First-principles data

An ultrathin sheet of Mo2S6Se4W3 (Cm, monoclinic) (number of layers: 1) was studied in r²SCAN+D3(BJ), where its mean nearest-neighbour distance equals 2.432 Å, its z_max − z_min of the atomic positions equals 3.606 Å, its unit cell dimension a equals 3.225 Å and its b-axis lattice constant equals 27.85 Å. A (10-10) slab of Al4Co2NiRh (R-3m, rhombohedral) (3.5 Å thick film) was studied in PBEsol, where its mean nearest-neighbour distance equals 2.360 Å, its separation of the film's two opposite outermost atomic planes equals 2.562 Å and its minimum atomic pair distance r_min equals 2.281 Å.